Calculated properties

compound	symmetry	case	functional	remark	result
Yb3Pd4	R-3	neutral Pd vacancy (site 1 of 3), 28-atom cell	DFT-HSE06	doubtful: the average over energy may be far from the value at the Fermi level itself, and can even change the other way	DOS near EF (about ±0.4 eV) 0.564 states/eV per atom
U2Ir2In	P4/mbm, tetragonal	(100) face, 3.8 Å film	DFT-PBEsol	-	net magnetization 0.79 μB per atom
SrCaCr2O8	I-4m2	neutral Cr vacancy (site 2 of 2), 36-atom cell	DFT-HSE06	-	calculated maximum gap around the Fermi energy 2.599 eV; calculated E_LUMO − E_HOMO 2.599 eV; total spin moment ms of the cell 6 μB; maximum spin magnetic moment on a single atom 1.416 μB
CaPdSeO6	P312	(11-20) surface, 5.0 Å film	DFT-HSE06	-	average nearest-neighbor distance 1.794 Å; film thickness measured between the outermost atomic centers 4.409 Å; minimum interatomic distance 1.630 Å
Sc3Ir2NiSn3	P31m	neutral Sc-on-Ir antisite, 27-atom cell, from the pure elements	LAK	doubtful: it includes the strain energy of another functional's geometry	formation energy E_f 2.97 eV
Sr5Mg	P-62m, hexagonal	(10-10) face, 6.1 Å film	DFT-r2SCAN	-	calculated energy band gap 0.00 eV
Y2LuSc3Pd6	Immm, orthorhombic	-	HSE12s	-	average volume per atom 19.7 A^3/atom
UBi2	P4/nmm, tetragonal	(001) face, 8.8 Å film	DFT-PBEsol	not the ground state	DOS near EF (about ±0.2 eV) 2.733 states/eV per atom; spin polarization around the Fermi energy 75.04 %; maximum spin magnetic moment on a single atom 2.103 μB